| Formula | Space group | Theory | Calculated bandgap energy [eV] |
|---|---|---|---|
| K3Na3(NO2)Br5 | Cm | hybrid DFT (HSE06) | 4.7 |
| sulvanite-type Cu3NbTe4 | - | hybrid DFT (HSE06) | 1.6 |
| MgRhH3 | Pm-3m | DFT (PBEsol) | 0.0 |
| TlCuThTe2Se | Cmcm, no. 63 | r2SCAN+rVV10 | 1.4 |